Simulation summary

When triclinic Ge₂HfO₁₆Si₂Sn₃ (No. 1) is calculated with MACE-MPA-0 (machine-learned potential), the bulk modulus B0 is 14 GPa.